* Hf₂CaSrO₆ (space group Imm2, No. 44): r2SCAN atomic volume 13.3 A^3/atom
* WC-type hafnium monosulfide: BLYP atomic volume 18.1 A^3/atom